We ran DD-PBE0 on HSE06 geometries on the W–La complex (WHf–LaHf) in baddeleyite-type HfO$_2$ (charge 0, spin 1/2, about C1 symmetry, nucleus: O with 1 W at 1.93 Å, 1 Hf at 2.09 Å and 1 La at 2.44 Å, 1.93 Å from the atom with the most spin) and found that its isotropic ¹⁷O hyperfine coupling a is 0.43 MHz, its axial ¹⁷O hyperfine coupling b (A∥ = a + 2b) is -9.21 MHz, its quadrupole coupling eQVzz/h of ¹⁷O is -3.36 MHz and its net spin on the atom (in its Voronoi cell) is 0.058 electrons.
We ran HSE on the Mg–F complex (MgAl–FO) in θ-Al$_2$O$_3$ (C2/m, #12) (charge +1, spin 1/2, on the O site with 3 Al at a mean 1.83 Å and the Al site with 6 O at a mean 1.93 Å, about C1 symmetry, nucleus: O with 2 Al at 1.83 to 1.98 Å and 1 Mg at 2.10 Å, with the most spin) (remark: HSE06, which gave the structure, may spread the hole too far) and found that its isotropic ¹⁷O hyperfine coupling a is -50.9 MHz, its axial ¹⁷O hyperfine coupling b (A∥ = a + 2b) is -121 MHz, its quadrupole coupling eQVzz/h of ¹⁷O is -13.7 MHz, its field-gradient asymmetry η is 0.30, its net spin on the atom (in its Voronoi cell) is 0.801 electrons and its net s spin on the atom (in its PAW sphere) is 0.012 electrons.
When Cd on Zr's site in monoclinic ZrO2 (P21/c) (charge -1, spin 1/2, about C1 symmetry, nucleus: O with 2 Zr at 1.99 to 2.06 Å and 1 Cd at 2.16 Å, 2.77 Å from the atom with the most spin) is calculated with DD-PBE0 on HSE06 geometries (remark: this charge is never the stable one), the isotropic ¹⁷O hyperfine coupling a is -10.5 MHz, the axial ¹⁷O hyperfine coupling b (A∥ = a + 2b) is -6.56 MHz, the quadrupole coupling eQVzz/h of ¹⁷O is -1.48 MHz and the net spin on the atom (in its Voronoi cell) is 0.037 electrons.